[r²SCAN] lithium dihydrogen arsenate (No. 33): electron effective mass along the c axis = 0.57 m_e, electron effective mass along the b axis = 0.59 m_e, conduction-band effective mass along a = 0.63 m_e